Calculated properties

c-Zr$_3$N$_4$ (space group I$\bar{4}$3d, cubic); r2SCAN meta-GGA; calculated direct gap E$_g$^dir 1.00 eV [experiment: band gap = 1.6 eV (cubic Th3P4 type, direct; spectroscopy combined with theory, soft X-ray spectroscopy)]
orthorhombic ThNiCu (space group Pnma, orthorhombic); DFT (PBEsol); volumetric mass density 11.24 g/cm^3; density of states at the Fermi level 0.70 per eV per atom
orthorhombic Ti$_2$CoPd$_5$ (space group Pmmm, orthorhombic), (001) face; r2SCAN meta-GGA; surface energy 2.0 J/m2
monoclinic Hg$_2$GeTe$_2$Se$_2$ (space group C2, monoclinic), (101) face; r2SCAN+rVV10; surface energy 0.4 J/m2
triclinic Hf$_6$Ge$_{11}$ (space group P1, triclinic), (110) face; r2SCAN meta-GGA; surface energy 1.3 J/m2
V2W3O12 (space group Pbcn); r2SCAN meta-GGA; B$_0$ 46 GPa
Cs2PtTe3 (space group P21/m); r2SCAN+rVV10; volumetric mass density 5.83 g/cm^3; E$_{coh}$ per atom 3.41 eV atom⁻¹
rhombohedral SrTa$_2$As$_2$O$_9$ (space group R$\bar{3}$m, rhombohedral); r2SCAN meta-GGA; shear modulus of elasticity 33 GPa; Young's modulus 79 GPa
Ta8Se7S7 (space group R3); r2SCAN+rVV10; net magnetization 0.0 Bohr magnetons per atom
Mg3(AsO4)2 (space group P21/c), (100) surface; r2SCAN meta-GGA; surface energy 0.9 J/m2
tetragonal CaBeF$_4$ (space group I4$_1$/amd, tetragonal); HSE06 hybrid DFT; calculated band gap 10.4 eV
monoclinic Cs$_3$Sc$_8$S$_{12}$ (space group P2/m, monoclinic); r2SCAN meta-GGA; net magnetization 0.0 Bohr magnetons per atom